Computed values

1. (101)-oriented Hf5 Te4 surface (I4/m), 14.1 Å film: DFT (PBEsol) specific surface energy 1.4 J/m²
2. (10-10)-oriented Ca2 O3 Sr1 surface (P-3m1), 12.0 Å film: hybrid DFT (HSE06) specific surface energy 1.9 J/m²
3. Cd3Zn2Se2Te3 (Imm2), (100) surface, 4.3 Å film: PET-OMat-S (machine-learned potential) specific surface energy 0.2 J/m²
4. (110)-oriented Au1 Cu1 In1 Ti1 surface (F-43m), 9.0 Å film: DFT (r2SCAN) specific surface energy 1.2 J/m²
5. (010)-oriented Ag3 Au1 surface (C2/m), 8.6 Å film: r²SCAN+D3(BJ) specific surface energy 1.5 J/m²
6. (010)-oriented Ga1 Na1 O2 surface (Pna21), 7.2 Å film: r²SCAN+rVV10 specific surface energy 1.4 J/m²
7. (100)-oriented β-NiAs2 surface, 7.1 Å film: DFT (PBEsol) specific surface energy 1.5 J/m²
8. (100)-oriented Ge2 Ni1 Pd2 V1 surface (P21/m), 12.4 Å film: hybrid DFT (HSE06) (remark: doubtful: it includes the strain energy of another functional's geometry) specific surface energy 0.9 J/m²
9. Nb2W6Mo3 (C2/m), (110) surface, 8.8 Å film: DFT (LDA) (remark: doubtful: it includes the strain energy of another functional's geometry) specific surface energy 3.5 J/m²
10. HfPdNi (I4mm), (100) surface, 8.2 Å film: DFT (r2SCAN) specific surface energy 2.2 J/m²
11. (11-20)-oriented C1 Ta1 Ti1 Zn1 surface (R3m), 7.7 Å film: hybrid DFT (HSE06) (remark: doubtful: it includes the strain energy of another functional's geometry) specific surface energy 2.5 J/m²
12. GdCu2Si2 (I4/mmm), (100) surface, 5.9 Å film: DFT (r2SCAN) (remark: doubtful: it includes the strain energy of another functional's geometry) specific surface energy 1.7 J/m²